formula	space group	case	theory	remark	result
monoclinic HfO2	P21/c	F on O's site next to a vacancy of O, on the O site with 3 Hf neighbours at a mean 2.08 Å and the O site with 3 Hf neighbours at a mean 2.08 Å, net spin 0 μB at charge +3 and 1 μB at charge +2	DFT (r2SCAN)	the pair isn't bound at some charges; the host also self-traps holes; such energies were too low in their lab check	vertical PL energy, valence band hole captured by the defect at q = +2 1.46 eV; E_opt (vertical), hole photoionization to the valence band from charge +3 3.92 eV
4H-SiC	-	substitutional silver impurity at the silicon site (AgSi), at a hexagonal (h) Si lattice site, total spin moment 2 μB in the +1 charge state and 3 μB in the 0 charge state	hybrid DFT (HSE06)	such energies were too low in their lab check	vertical emission energy for radiative electron capture at charge state +1 2.63 eV; E_abs for electron photoemission to the conduction band from q = 0 (vertical) 3.04 eV; vertical PL energy, valence band hole captured by the defect at q = 0 0.10 eV; E_opt (vertical), hole photoionization to the valence band from charge +1 0.51 eV